First-principles data

- amorphous InGaZnO4 generated with a cooling rate of 270 K/ps, Ga atom (bonded to 4 O; to 5 O without the defect; 2.34 Å from the defect) at an O vacancy holding one H (charge -1; as H on metal; the missing O was bonded to 2 In and 2 Ga; nearest metals Ga at 1.8 Å, Ga at 2.3 Å, In at 2.5 Å, Zn at 3.4 Å and In at 3.5 Å): HSE06 on r²SCAN geometries (remark: such values missed their lab check; a learned potential made the glass; the structure isn't a minimum in HSE06; it may ionize in a larger cell; metals trap two of the electrons, and in HSE06 such forms are almost never as stable as charge +1; includes a lasting rearrangement of the glass) quadrupole coupling C_Q of ⁷¹Ga -23.6 MHz
- Ru (ruthenium) (No. 194), Ar_Ru defect: RPBE + defect scattering theory residual resistivity in the dilute limit (averaged over directions) 11.4 μΩ cm per at.%
- amorphous oxide with a metal composition of In:Ga:Zn = 1:3:2, Zn atom (bonded to 4 O at 1.95 to 2.02 Å), pristine, quenched model 1: HSE06 on r²SCAN geometries (remark: such values missed their lab check; a learned potential made the glass) quadrupole coupling C_Q of ⁶⁷Zn 23.9 MHz
- Y3Pt2Ga9 (Immm), r2SCAN structure, axes a < b < c: PBEsol ballistic conductance per area (across the (001) plane) 0.253 ×10¹⁵ S/m², ballistic conductance per area (across the (100) plane) 0.433 ×10¹⁵ S/m², ballistic conductance per area (across the (010) plane) 0.386 ×10¹⁵ S/m², ballistic conductance per area (across the (110) plane) 0.428 ×10¹⁵ S/m², ballistic conductance per area (across the (101) plane) 0.416 ×10¹⁵ S/m², ballistic conductance per area (across the (011) plane) 0.358 ×10¹⁵ S/m²
- bond scission of adsorbed CH2CCCHCHCH that gives CH2CCCHCHC* and H* on rhodium (211): r²SCAN+rVV10//rev-vdW-DF2 (remark: not checked against measurements; the slab's lower magnetic state isn't used) reaction energy (each species adsorbed separately) -0.40 eV
- cyclo[CH2CH2CH2CH2CH] adsorbed on MoSi2(112), tetragonal polymorph, Si-terminated: rev-vdW-DF2 shortest bond from adsorbate C to surface Si 1.91 Å, longest C-C bond length within the adsorbate 1.56 Å
- V2AlC (vanadium aluminum carbide) (No. 194), H bound to the C vacancy, C vacancy creation plus H insertion beside 6 V, chemical potentials set by H2 gas and pure carbon: RPBE on rescaled r²SCAN geometries (remark: not checked against measurements) solution energy (without zero-point energy) 1.69 eV, solution energy (with zero-point energy from r2SCAN) 1.73 eV
- α-cristobalite SiO2(101) slab with single (Q3) silanols at a coverage of 4.9 nm⁻², C atom (bonded to 3 H and Al; one of 2 alike) of intact adsorbed AlMe2(OiPr), adsorbate coverage of 0.61 per nm²: r²SCAN on r²SCAN+rVV10 geometries Bader charge of C (ground state) -0.67 e, Bader charge of C (with the core hole, counting its charge) -1.37 e, adsorbate's gain of Bader electrons with the core hole (which overstates the charge transfer) 0.07, range of the initial-state C 1s shifts over the like atoms (highest less lowest) 0.17 eV
- clean (111) surface of copper, tricarbonyl(2,3-dimethylbutadiene)ruthenium adsorbed on a full inhibitor layer of aniline (bound by aniline → C6H6N* + ½ H2; 5.4 per nm²), less one molecule per cell,, lateral cell area: 1.48 nm²: rev-vdW-DF2//r²SCAN+rVV10 (remark: not checked against measurements) molecular adsorption energy (negative if bound) -0.44 eV
- hydroxylated (0001) surface of α-Al2O3 with a bridging OH density of 15.3 nm⁻², Cl atom (bonded to Si; accepting 2 H bonds from O; one of 2 alike) of intact adsorbed Si2Cl6, adsorbate coverage of 0.73 per nm²: r²SCAN ΔSCF on r²SCAN+rVV10 geometries (remark: its lab check passed, but had no case like this; partly dissociated, with a bond stretched by over 18%; a bond of the surface opens) core-level Cl 2p3/2 binding energy (from the vacuum level of the adsorbate-free surface, calibrated to one measured line) 202.19 eV
- β-silicon carbide, Ir_C defect, in the q = +1 charge state: PBEsol (partly with r²SCAN force constants) + T-matrix (remark: not checked against measurements; the defect's scattering is probably a little low; a weak resonance can come from the cell's size; from a small supercell, whose images affect the defect strongly) resonant phonon-scattering frequency 2.6 THz
- rutile TiO2 with 2 Dy for Ti and 1 O vacancy in 8 formula units, lowest arrangement found, stress-free, space group Imm2, the ideal rutile cell's axes a ≤ b: PBEsol on r²SCAN+rVV10 geometries (remark: this method missed its lab check) optical permittivity along a 5.36, optical permittivity along b 5.36, optical permittivity along c 5.93
- reaction Mo(N(CH3)2)4* → Mo(CH3NCH2)(N(CH3)2)3* + H* on Mo(110) precovered with 3.4 C2H5 per nm², simulation cell of 1.75 nm² in the surface plane: r²SCAN+rVV10//rev-vdW-DF2 (remark: the same calculation in rev-vdW-DF2 missed its lab check on clean surfaces' barriers) activation barrier from the adsorbed reactant 0.49 eV, energy of the transition state relative to the gas-phase reactant -2.18 eV, energy of the transition state less that on the clean surface, both relative to the gas 1.79 eV
- wurtzite gallium nitride (No. 186), nearest-neighbor Fe_Ga–V_N pair, charge +3, spin 5/2, about C3v symmetry, nucleus: Ga with 4 N at 1.93 to 1.97 Å, 3.29 Å from the atom with the most spin, mean of 6 alike: PBEsol on HSE06 geometries net spin on the atom (in its Voronoi cell) 0.016 electrons
- Mo3Si (Pm-3n), antisite disorder, long-range order parameter 0.75, where 1 is ordered and 0 random: r²SCAN on PBEsol geometries density of states at the Fermi level 0.54 states/(eV atom), energy above the perfect crystal 0.155 eV/atom
- HfO2 (amorphous), one Kr atom, bottleneck of one cell, ring atoms: 5 Hf and 5 O, center to nearest atom of unperturbed glass: 0.69 Å, shortest contact: 2.53 Å for Kr–Hf: r²SCAN+rVV10 (remark: a learned potential made the glass; bonds of the glass change; a lower path may be missing) length of the hop over the barrier 1.5 Å, largest net move of an atom of the glass in the hop over the barrier 1.9 Å, barrier of that single hop from its shallower side (at coarser settings) 0.69 eV, barrier of that single hop from its deeper side (at coarser settings) 2.88 eV